Simulation summary

formula, symmetry, system, functional, remark, result
Sb2SeTe2, -, "sheet, in-plane strain: +0.5%, biaxial", PBE, without LO-TO splitting, highest-frequency Γ mode without LO–TO splitting 178 cm^-1
Li2MnV3O8, R3m, "-1.5% uniaxial strain along [0001], other dimensions held", PBE, -, mean nearest-neighbor separation 1.938 angstrom; shortest V–neighbor distance in the first coordination shell 1.893 angstrom; maximum distance from V to its first-shell neighbors 2.060 angstrom